Si(100)-(2×1):Cl surface (one Cl per dimer atom) after substitution of F for Cl at 6.8 sites/nm², recoil ejection of F from the surface, kick along the outward normal to the F atom, which has 1 F-Si bond to the surface and is outermost, 1.18 nm² cell at 0 K by r2SCAN molecular dynamics (remark: not checked against measurements) => estimated kinetic energy remaining in the outward motion of F once free of the surface, given a recoil of 6.915 eV 0.18 eV, estimated kinetic energy remaining in the outward motion of F once free of the surface, given a recoil of 8.307 eV 1.87 eV